Simulation summary

La15Pt44B16 (#75) was studied in DFT (r2SCAN), where its density equals 14.32 g/cm³, its energy above competing phases equals 25 meV/atom, its cohesive energy equals 6.39 eV/atom and its states at Fermi level equals 0.23 per eV per atom.
Rb2Hf6Ti9C12O6 (#162) was studied in DFT (r2SCAN), where its density equals 7.32 g/cm³, its cohesive energy equals 7.07 eV/atom and its states at Fermi level equals 0.089 per eV per atom.